{"formula": "wurtzite GaN with Zn on 16.7% of the cation sites and Ge on 16.7% of the cation sites", "case": "stress-free, one quasi-random Ga32Zn8Ge8N48 cell, single domain", "xc": "DFT-LDA", "remark": "not checked against measurements", "piezoelectric coefficient e33 [C/m2]": 0.75, "piezoelectric coefficient e31 [C/m2]": -0.44, "piezoelectric coefficient e15 [C/m2]": -0.31, "e31,f [C/m2]": -0.64}
{"formula": "wurtzite GaN with 8.33% Mg and 8.33% Si on the cation sublattice", "case": "0 GPa, Ga40Mg4Si4N48 quasirandom supercell, single configuration, one polar domain", "xc": "HSE06 hybrid DFT", "remark": "not checked against measurements", "piezoelectric coefficient e33 [C/m2]": 0.78, "piezoelectric coefficient e31 [C/m2]": -0.43, "piezoelectric coefficient e15 [C/m2]": -0.30, "e31,f [C/m2]": -0.63}
{"formula": "wurtzite Al0.75Sc0.25N with B on 8.33% of the cation sites", "case": "(0001) film at -2% biaxial strain, one quasi-random Al32Sc12B4N48 cell, single domain", "xc": "r2SCAN meta-GGA", "remark": "not checked against measurements", "piezoelectric coefficient e33 [C/m2]": 1.63, "piezoelectric coefficient e31 [C/m2]": -0.64, "piezoelectric coefficient e15 [C/m2]": -0.42, "e31,f [C/m2]": -1.33}
{"formula": "HfO2:Co (Pca2₁, 6.25% cation-site substitution, 3.12% of O sites vacant for charge balance)", "case": "cell and ions relaxed to zero stress, single Hf30Co2O62 SQS cell, single-domain state, 1 along the long axis, 3 along P measured from the fluorite phase", "xc": "r2SCAN+rVV10", "remark": "not checked against measurements", "piezoelectric coefficient e33 [C/m2]": -1.16, "piezoelectric coefficient e31 [C/m2]": -1.39, "piezoelectric coefficient e32 [C/m2]": -1.44, "piezoelectric coefficient e15 [C/m2]": -0.22, "piezoelectric coefficient e24 [C/m2]": 0.54}